Crystal & Symmetry & Case & Theory & Remark & Result \\
\hline
reaction (MeCp)* → cyclo[C(CH2)CHCHCHCH]* + H* on Si-terminated ZrSi2(021) (axes c < a < b) & - & - & harmonic transition-state theory on RPBE//rev-vdW-DF2 & - & log10(k1/s⁻¹), forward step, T = 200 °C -0.3; log10(k1/s⁻¹), forward step, T = 300 °C 1.9; log10(k1/s⁻¹), forward step, T = 400 °C 3.4; log10 of the reverse rate constant in s⁻¹ at 300 °C, per site at unit coverages -1.1 \\
transfer of one hydrogen atom from AlH(CH3)2* to the surface, leaving Al(CH3)2*, on Al/Co-terminated CoAl(110) at an initial coverage of 14.3 Al* per nm² & - & lateral cell area: 0.91 nm² & harmonic transition-state theory on rev-vdW-DF2 & this method missed its lab check on clean surfaces' barriers & log10 of the reaction probability per incident gas molecule at 300 °C 0.0 \\
clean Si(100)-p(2×2) with buckled dimers & - & one impact of a neutral 25 eV H atom, θ = 0° from the surface normal, impact parameter b = 1.79 Å (Si, top layer) and 0.84 Å (Si, depth 1.4 Å), T_slab = 0 K, depth = 0 at the topmost host atom, negative above & r2SCAN molecular dynamics & the pseudopotentials make the closest collision's repulsion too low; one trajectory, not a mean & distance from the projectile to the nearest atom at 60.9 fs 3.07 angstrom \\
amorphous oxide of In and Zn in the atomic ratio 1:5 & - & O atom (bonded to 2 In and 2 Zn; 2.93 Å from the defect) at an O vacancy (charge 0; the missing O was bonded to 1 In and 3 Zn; nearest metals Zn at 1.3 Å, Zn at 1.5 Å, Zn at 2.1 Å, In at 2.6 Å and In at 3.4 Å) & r2SCAN & not checked against measurements; a learned potential made the glass; includes a lasting rearrangement of the glass; with the core hole its sign may differ & initial-state contribution to the O 1s binding energy shift from the average over O atoms in the defect-free film 0.40 eV; initial-state oxygen 1s core-electron binding energy minus that of the same atom without the defect 0.09 eV \\
bilayer of H-WSeTe (Se-W-Te from the bottom) on H-WSeTe (Te-W-Se from the bottom) with its upper layer shifted 7/12 of the cell's long diagonal from AbA AcA stacking & - & sites lettered from the bottom, anions in capitals, AbA BaB is at 1/3 & r2SCAN+rVV10 & not checked against measurements & ΔE_tot w.r.t. AbA BaB stacking 20.55 meV per unit cell; spacing of the atomic planes bounding the van der Waals gap 3.303 angstrom \\
AlN (wurtzite), Sr content 12.5% and Hf content 12.5% of cation sites & - & zero pressure, one Al36Sr6Hf6N48 SQS & LDA & - & static dielectric constant perpendicular to c at fixed strain 10.36; ε∥(0) for E ∥ c at fixed strain 12.13 \\
regular Ge-Ge bond with an added F atom near the nitrided GeO2/Ge(001) interface & - & distance from interface 2 into the Ge: 1.1 Å & HISS & one site in one model; not checked against measurements & Eb(F) at constant q = 0 (vs. free F atom, Eb > 0 means bound) 2.59 eV; BE relative to gas-phase atomic F (EF − EV = 0 in Ge, positive = favorable binding) 3.58 eV; E_bind (isolated F atom reference, EF = EV + Eg/2 of Ge, > 0 if bound) 3.11 eV \\
all-amorphous Al2O3-on-InGaZnO4 stack & - & O atom (bonded to 3 Al at 1.77 to 1.98 Å; 2.1 Å from the defect's centre; 4.7 Å into the amorphous Al2O3 from the interface) at an O vacancy (charge +2; 4.3 Å into the amorphous Al2O3 from the interface) in a stack & r2SCAN ΔSCF on HSE06 geometries & atoms' shifts narrowly missed their lab check; one small model of the interface; includes a wider rearrangement of the stack & O 1s core-level shift relative to the same atom in the defect-free structure 1.34 eV \\
Ga2O3 in non-crystalline form & - & one Ar atom, lowest-energy solute site in one amorphous cell, centred 2.62 Å from the nearest atom of the solute-free host, minimum solute–host separation r(Ar–O) = 2.85 Å & rev-vdW-DF2 on r2SCAN+rVV10 geometries & not checked against measurements; a learned potential made the glass & incorporation energy E_inc (free-gas reference, negative means bound) 0.39 eV \\
single N2 molecule on free-standing monolayer hexagonal BN with a four-atom nanopore centred on a missing N, rimmed by 6 atoms each with one H & - & at the vdW adsorption minimum & HSE06-D3(BJ) on r2SCAN+rVV10 geometries & - & theoretical band gap at Γ for a periodic sheet of 74 atoms 5.06 eV \\
OsAl & Pm-3m & free-standing 3.03 nm thick (111) film, 35 atomic layers, both faces Al-terminated, 300 K, current along [1-21] & PBEsol on rescaled r2SCAN geometries & not checked against measurements & ballistic conductance per unit width for a Fermi level shift of -0.2 eV 36.2 G₀/nm; ballistic conductance per unit width for a Fermi level shift of -0.1 eV 36.1 G₀/nm; ballistic conductance per unit width for a Fermi level shift of +0.1 eV 30.5 G₀/nm; ballistic conductance per unit width for a Fermi level shift of +0.2 eV 29.8 G₀/nm \\
GaN & - & Sc_{Ga}–F_{i}, total magnetization (μB): 0 for q = +1, 1 for q = 0 & HSE06 & the same atoms are lower as another defect; one charge is never the lowest (negative U); one vibration describes it poorly; such values missed their lab check & effective vibrational quantum ħΩ at charge +1 along the generalized coordinate Q between charge states +1 and 0 27 meV; effective vibrational quantum ħΩ at charge 0 along the generalized coordinate Q between charge states +1 and 0 34 meV \\
elementary step CH3CH2OH* → CH3CH2O* + H* on O-covered Ru(0001) with 9.8 preadsorbed O atoms per nm² & - & lateral cell area: 1.02 nm² & harmonic transition-state theory on RPBE//rev-vdW-DF2 & any barrier to entering the layer is left out & base-10 logarithm of the reaction probability per incident gas molecule at 300 °C, if not blocked by the layer -11.6 \\
Si0.5Ge0.5(100)-(2×1) with one H per dimer atom plus 6.5 additional O per nm² & - & recoil ejection of SiHO2 from the surface, kick along the outward normal to the group SiHO2 as a whole with ligands that it shared with its neighbours, which has 1 Si-O, 1 O-Ge and 1 O-Si bonds to the surface and whose Si lies 1.21 Å below the highest atom, 1.22 nm² cell at 0 K, one trajectory after a recoil of 16.16 eV & r2SCAN molecular dynamics & - & SiHO2 center-of-mass kinetic energy along the surface normal at 7.74 fs 12.81 eV; SiHO2 center-of-mass kinetic energy along the surface normal at 16.42 fs 8.69 eV; SiHO2 center-of-mass kinetic energy along the surface normal at 26.92 fs 6.02 eV; SiHO2 center-of-mass kinetic energy along the surface normal at 38.92 fs 4.62 eV; SiHO2 center-of-mass kinetic energy along the surface normal at 52.79 fs 3.66 eV; SiHO2 center-of-mass kinetic energy along the surface normal at 68.34 fs 2.91 eV \\
substitutional chlorine impurity (Cl_O) in amorphous InGaZnO4 & - & - & HISS & a learned potential made the glass; not checked against measurements & standard deviation over sites of the reaction energy for filling the O vacancy from ½Cl2 (charge 0 when empty, +1 when filled, Fermi level at the CBM) 0.64 eV \\
3C-SiC (space group F-43m) with 1.56% of the C atoms replaced by Pb (7.6×10²⁰ cm⁻³) & - & periodic charge-neutral doping, pristine r2SCAN lattice constants, SOC not included & TASK on r2SCAN geometries & not checked against measurements & shift of the lowest split CBM level upon doping -0.273 eV; spectral weight of the lowest sublevel of the split CBM 32 %; E(2nd-lowest split CBM level, doped) − E_CBM(undoped) 0.077 eV; spectral weight (split conduction band edge, 2nd-lowest level) 65 % \\